HfZrO4 (P-4m2, no. 115), (101) face, outermost layer O, subsurface O and HfZr, from the bulk band edges by DFT-HSE06 → ionization potential 8.21 eV